At the GGA-PBE level, Br6CeLa (P-6) (+1.5% uniaxial strain parallel to [0001]) shows a maximum site-projected spin moment of 0.994 Bohr magnetons and an applied uniaxial stress (σ > 0 for tension) of 0.335 GPa.

At the HSE06@PBE level, ordered Sn0.2Ge0.8Se0.2Te0.8 (Cm) (biaxial ε_∥ = -2%, (010) plane) (remark: doubtful: the k-points may have missed a band edge, or a crossing of bands) shows a calculated band gap of 0.6 eV.